the ionization equilibrium C₆H₆O₂ ⇌ H⁺ + C₆H₅O₂⁻ (aqueous) (ligand, in any protonation state: catecholate) was studied in PBE0-D3(BJ)/SMD//B3LYP-D4 with 12 explicit outer waters (remark: the method's mean absolute error on like measurements is 1.6 log units), where its −log Ka at 25 °C equals 7.6.
the gas-phase reaction Sc(thd)3 → Sc(thd)2 + thd (thd: 2,2,6,6-tetramethyl-3,5-heptanedionato) was studied in r2SCAN-D4//PBE0-D3(BJ) (remark: not checked against measurements; the functionals disagree widely), where its bond dissociation enthalpy, ΔH_298 equals 448.9 kJ/mol.
an isolated pair of neutral Ar and Os atoms (lowest electronic state found, the interaction energy over the bare nuclei's repulsion) was studied in scalar-relativistic r2SCAN (remark: not checked against measurements; lacks spin-orbit coupling, which matters here), where its φ(r = 1.6 Å) equals 0.000878, its φ(r = 1.8 Å) equals 0.000439, its φ(r = 2 Å) equals 0.000240, its φ(r = 2.2 Å) equals 0.000120, its φ(r = 2.4 Å) equals 5.99e-05 and its φ(r = 2.6 Å) equals 2.89e-05.
Within PBEsol on rescaled r2SCAN geometries, an unsupported (100) film with a thickness of 1.16 nm, made of Ir [Fm-3m, cubic] (at 300 K, for charge transport in the [001] direction in a slab of 6 atomic planes) (remark: not checked against measurements) is found to have a ballistic electrical conductance per unit width with a rigid -0.2 eV shift of the Fermi level of 26.8 G₀/nm, a ballistic electrical conductance per unit width with a rigid -0.1 eV shift of the Fermi level of 26.7 G₀/nm, a ballistic electrical conductance per unit width with a rigid +0.1 eV shift of the Fermi level of 24.7 G₀/nm and a ballistic electrical conductance per unit width with a rigid +0.2 eV shift of the Fermi level of 24.5 G₀/nm.